Computed values

When a 2D sheet of ordered AlSe0.5S0.5 [R3m] (N = 2 layers) is calculated with PBEsol+D3, the cleavage energy Ecl is 0.32 J m-2. We ran PBE0@PBE on Bi2S3Sb2Se3 [Cm] and found that its computed band gap is 0.64 eV. We ran DFT (PBEsol) on HgSeTeZn [P3m1] and found that its mean atomic volume is 29.0 Å³ per atom. When ordered In0.5Ga0.5N [C2/m] is calculated with GFN1-xTB (tight binding), the bulk elastic modulus is 120 GPa. When a silicon-on-arsenic substitution in aluminum arsenide (1 out of 27) is calculated with DFT (PBE) (remark: doubtful), the total spin magnetic moment of the cell is 0.231 Bohr magnetons and the largest atomic spin magnetic moment is 0.024 Bohr magnetons. When Be5Cd3Hg3S12Zn [P31m] is calculated with DFT (PBE), the formation energy is -0.59 eV atom⁻¹. We ran optB88-vdW on a neutral carbon vacancy defect in silicon carbide [P63/mmc] (48 atoms per supercell) (remark: doubtful) and found that its D(E) averaged from about 0.4 eV below to about 0.4 eV above EF is 0.051 states/eV per atom. When a 2D sheet of S2SnZn [R3m] (N = 2 layers) is calculated with PBE0@PBE (remark: doubtful), the ionization potential is 6.20 eV.